Calculated properties

According to HSE06 on r2SCAN geometries, a Zn atom (bonded to 4 O; 2.80 Å from the defect) at interstitial H (charge -1; as a hydroxyl; nearest metals In at 2.5 Å, Zn at 2.6 Å, In at 2.8 Å, Zn at 2.8 Å and Zn at 2.8 Å) in low-density non-crystalline InGaZnO₄ (mass density 4.75 g/cm³) (remark: such values missed their lab check; a learned potential made the glass; metals trap two of the electrons, and in HSE06 such forms are almost never as stable as charge +1; includes a lasting rearrangement of the glass) has a C_Q(⁶⁷Zn) of -17.1 MHz.